First-principles data

Task: estimate the r2SCAN result for Sr$_{11}$In$_7$ (space group Fm-3m, No. 225).
Answer: average on-site force constant of Sr 37 N/m and average on-site force constant of In 50 N/m

Q: What does r2SCAN give for ScCu$_4$In (space group F-43m, No. 216) (remark: may be too low, without LO-TO splitting)?
A: The ω$_{max}$ is 305 cm⁻¹.